TiSnS₂Se₂ in C2/m, isolated sheet, layer number N = 1 by DFT-LDA -> density of states within about 0.2 eV of the Fermi level 0.220 states/eV per atom
ordered NiGe₀.₅Si₀.₅ in Pmm2, (110) surface, 4.6 Å thick layer by DFT (r2SCAN) -> density of states within about 0.2 eV of the Fermi level 0.376 states/eV per atom
HfTa4C5 in C2/m, (100) surface, 9.1 Å film by DFT (r2SCAN) -> density of states within about 0.2 eV of the Fermi level 0.386 states/eV per atom
CoAgCu₂ in P4/mmm, (110) surface, 3.8 Å thick layer by DFT (PBE) -> density of states within about 0.2 eV of the Fermi level 0.616 states/eV per atom, spin polarisation near the Fermi level -57.42 %, largest spin moment on one atom 1.801 μB
fluorite-type CoSi₂ in Fm3̄m, (111) surface, 6.2 Å thick layer by DFT (PBEsol) -> density of states within about 0.2 eV of the Fermi level 0.567 states/eV per atom
ordered TiGa₀.₅Al₀.₅ in P4/mmm, (110) surface, 4.0 Å thick layer by DFT (PBEsol) -> density of states within about 0.2 eV of the Fermi level 2.130 states/eV per atom
AlNbN₂ in R3̄m, (112̄0) surface, 5.8 Å thick layer by DFT (r2SCAN) -> density of states within about 0.2 eV of the Fermi level 0.333 states/eV per atom
Ta, slab cut parallel to the (110) plane, approximately 14 Å thick, with Au on the outermost Ta sites by rSCAN -> density of states within about 0.2 eV of the Fermi level 0.943 states/eV per atom